| Crystal | Symmetry | Functional | Result |
|---|---|---|---|
| AsCFeNa2O7 | #11 | r²SCAN+U | n(Fe 3d) per atom summed over filled states 5.6; iron 3d band centre (filled states only, valence band top at zero) -5.93 eV; n(C 2p) per atom summed over filled states 1.4; carbon 2p band centre (filled states only, valence band top at zero) -5.76 eV; n(As 4s) per atom summed over filled states 0.5; arsenic 4s band centre (filled states only, valence band top at zero) -9.14 eV |
| AlLa2Zn | #123 | r2SCAN meta-GGA | n(Al 3p) per atom summed over filled states 2.0; occupied Al 3p band centre relative to EF -1.37 eV |